Computed values

Crystal  Symmetry  System  Theory  Remark  Result  experiment
ordered Ga₀.₁₂₅Al₀.₈₇₅P  R3m, #160  -  GGA-PBEsol  -  volume 20.4 Å3/atom  -
ZrSnSSe₃  P3m1, #156  -2.4% biaxial strain in the (0001) plane  r²SCAN+D3(BJ)  -  volume 24.3 Å3/atom  -
Co₅Ga₂P  Pbam, #55  -  GGA-PBE  -  volume 11.3 Å3/atom  -
FePtNi  P3m1  +2% biaxial strain in the (0001) plane  DFT-LDA  -  magnetic moment 1.24 μB/atom  -
AgScTe₂  I4̄2d, #122  at 1 GPa  GGA-PBE  -  H − H(P4̄m2) -3.12 meV per atom  -
SiC₃O₈  C2, #5  -  r²SCAN  -  calculated smallest direct gap 7.640 eV  -
Cd₃HgZn₂S₆  Cm, #8  +2.4% uniaxial strain along [100], other dimensions held  Stillinger-Weber (force field)  -  strain energy 4.377 meV per atom; axial stress under uniaxial loading (tensile positive) 2.562 GPa  -
PbZnO₂  P4/nmm, #129  +1% biaxial strain in the (001) plane  PBE+D3(BJ)  -  volume 18.3 Å3/atom  -
Ni4GeSi  Pmn21  +1% uniaxial strain along [010]  GGA-PBE  -  DOS near E_F (about ±0.4 eV) 0.435 states/eV per atom  -
Fe₂O₃  R3̄c, #167  -3% biaxial strain in the (0001) plane, other dimensions held  GGA-PBEsol  -  DOS near E_F (about ±0.2 eV) 0.734 states/eV per atom; near-E_F spin polarization -99.54 %; maximum spin magnetic moment on a single atom 0.923 μB; strain energy 34.05 meV per atom; average in-plane stress (tensile positive) -21.45 GPa  unstrained Fe2O3 (α, R-3c): ordered moment 4.9 μB (for Fe, 4.2 K)
ErNi₂Pb  Pnma, #62  -  GGA-PBE  -  volume 18.9 Å3/atom  -
YAlN₂  P6̄m2, #187  -  PET-OMat-S (machine-learned potential)  -  C44 107.3 GPa  -
WSSe  R3m, #160  -  r²SCAN  doubtful: it includes the strain energy of another functional's geometry  E_f -0.76 eV per atom  -
ordered Cd₀.₅Mg₀.₅Pt₂  P6̄, #174  -  optB88-vdW  doubtful: it includes the strain energy of another functional's geometry  E_f -0.36 eV per atom  -
PbGe₇  P3m1, #156  at 4 GPa  GFN1-xTB (tight binding)  -  volume 24.8 Å3/atom  -
Mn2PdZn  P4/mmm  -  PET-OMat-S (machine-learned potential)  not the ground state  softest optical mode frequency at q = 0 (negative if unstable) 133.3 cm^-1  -